Computed values

crystal & symmetry & case & theory & remark & result \\
\hline
Cu₂ZrIn & No. 225 & at the r2SCAN equilibrium geometry & PBEsol + Boltzmann transport with a constant mean free path & the same calculation in r2SCAN missed its lab check & ordinary weak-field Hall coefficient at 295 K (negative if electron-like) -2.27 ×10⁻¹⁰ m³/C \\
TiPdGe & No. 189 & at the r2SCAN equilibrium geometry & HSE06 + Boltzmann transport with a constant relaxation time & the same calculation in r2SCAN missed its lab check on Hall coefficients for a constant mean free path; the mean Hall coefficient's sign depends on the scattering that is assumed & ordinary weak-field Hall coefficient at 295 K (negative if electron-like) (field along a) 26.4 ×10⁻¹⁰ m³/C; ordinary weak-field Hall coefficient at 295 K (negative if electron-like) (field along c) 20.3 ×10⁻¹⁰ m³/C; ordinary weak-field Hall coefficient at 295 K (negative if electron-like) (averaged over directions) 24.4 ×10⁻¹⁰ m³/C \\
CaAu₂Ge₂ & No. 139 & at the r2SCAN equilibrium geometry & r2SCAN + Boltzmann transport with a constant mean free path & this method missed its lab check; the bands' parts of the mean Hall coefficient nearly cancel, so unequal scattering could change even its sign & ordinary weak-field Hall coefficient at 295 K (negative if electron-like) (field along a) 1.58 ×10⁻¹⁰ m³/C; ordinary weak-field Hall coefficient at 295 K (negative if electron-like) (field along c) -0.743 ×10⁻¹⁰ m³/C; ordinary weak-field Hall coefficient at 295 K (negative if electron-like) (averaged over directions) 0.805 ×10⁻¹⁰ m³/C \\
V₃B₂ & No. 127 & at the r2SCAN equilibrium geometry & LAK + Boltzmann transport with a constant mean free path & the same calculation in r2SCAN missed its lab check & ordinary weak-field Hall coefficient at 295 K (negative if electron-like) (field along a) 2.69 ×10⁻¹⁰ m³/C; ordinary weak-field Hall coefficient at 295 K (negative if electron-like) (field along c) 3.12 ×10⁻¹⁰ m³/C; ordinary weak-field Hall coefficient at 295 K (negative if electron-like) (averaged over directions) 2.83 ×10⁻¹⁰ m³/C \\
Sc2Ru12P7 & P-6 & r2SCAN structure & PBEsol + Boltzmann transport with a constant mean free path & the same calculation in r2SCAN missed its lab check; so anisotropic that a polycrystal's value can lie far from the mean & ordinary weak-field Hall coefficient at 295 K (negative if electron-like) (field along a) 5.10 ×10⁻¹⁰ m³/C; ordinary weak-field Hall coefficient at 295 K (negative if electron-like) (field along c) 0.890 ×10⁻¹⁰ m³/C; ordinary weak-field Hall coefficient at 295 K (negative if electron-like) (averaged over directions) 3.70 ×10⁻¹⁰ m³/C \\
NbNiAs & No. 62 & r2SCAN-optimized geometry with lattice parameters b < a < c & PBEsol + Boltzmann transport with a constant mean free path & the same calculation in r2SCAN missed its lab check & ordinary weak-field Hall coefficient at 295 K (negative if electron-like) (field along a) 23.1 ×10⁻¹⁰ m³/C; ordinary weak-field Hall coefficient at 295 K (negative if electron-like) (field along b) 28.5 ×10⁻¹⁰ m³/C; ordinary weak-field Hall coefficient at 295 K (negative if electron-like) (field along c) -12.1 ×10⁻¹⁰ m³/C; ordinary weak-field Hall coefficient at 295 K (negative if electron-like) (averaged over directions) 13.2 ×10⁻¹⁰ m³/C \\
Lu3Cu4Ge4 & Immm & r2SCAN structure, axes a < b < c & r2SCAN + Boltzmann transport with a constant relaxation time & this method missed its lab check on Hall coefficients for a constant mean free path; a component's sign depends on the scattering that is assumed; so anisotropic that a polycrystal's value can lie far from the mean & ordinary weak-field Hall coefficient at 295 K (negative if electron-like) (field along a) 5.48 ×10⁻¹⁰ m³/C; ordinary weak-field Hall coefficient at 295 K (negative if electron-like) (field along b) -0.224 ×10⁻¹⁰ m³/C; ordinary weak-field Hall coefficient at 295 K (negative if electron-like) (field along c) 9.34 ×10⁻¹⁰ m³/C; ordinary weak-field Hall coefficient at 295 K (negative if electron-like) (averaged over directions) 4.87 ×10⁻¹⁰ m³/C \\
Mg₃Ir & No. 194 & at the r2SCAN equilibrium geometry & r2SCAN + Boltzmann transport with a constant relaxation time & this method missed its lab check on Hall coefficients for a constant mean free path & ordinary weak-field Hall coefficient at 295 K (negative if electron-like) (field along a) 2.03 ×10⁻¹⁰ m³/C; ordinary weak-field Hall coefficient at 295 K (negative if electron-like) (field along c) 4.43 ×10⁻¹⁰ m³/C; ordinary weak-field Hall coefficient at 295 K (negative if electron-like) (averaged over directions) 2.83 ×10⁻¹⁰ m³/C \\